Simulation summary

1. Σ13[001](510) symmetrical tilt grain boundary in FCC rhodium: DFT-PBEsol (remark: not checked against measurements) work of separation 4.23 J/m²
2. bcc Mo(110) / 7.5 N atoms per nm² / CsCl-type NiAl(110) junction, stacking from bottom to top, 9:6 coincidence cell, strain ≤ 2.5%, close-packed rows rotated by 16° from one crystal to the next: DFT-r2SCAN (remark: this method missed its lab check; an idealized interface; the parted faces rebuild; a lower structure may exist) work of separation (at the weakest cut) 2.28 J/m²
3. the (-311) twin boundary in monoclinic HfO2: DFT-PBEsol (remark: not checked against measurements) work of separation 2.16 J/m²
4. the Σ93 (825)[11-2] symmetric tilt grain boundary in fcc Cu: DFT-PBEsol (remark: not checked against measurements) work of separation 3.05 J/m²
5. Σ7 (21-30)[0001] symmetric tilt grain boundary in hcp Hf: RPBE (remark: not checked against measurements; the work of separation may be too high; may not be converged; may depend on the cell's size) work of separation 2.94 J/m²
6. Σ7 (111) twist grain boundary in fcc Ir: RPBE (remark: not checked against measurements) work of separation 3.40 J/m²
7. Σ25(534) symmetric tilt grain boundary about the [11-2] axis in body-centered cubic molybdenum: DFT-r2SCAN (remark: not checked against measurements) work of separation 4.58 J/m²
8. the C11b MoSi2(110) / 7.1 Cl atoms per nm² / C11b MoSi2(110) junction, listed from the bottom up, close-packed rows parallel: DFT-r2SCAN (remark: this method missed its lab check; an idealized interface) work of separation (at the weakest cut) 0.55 J/m²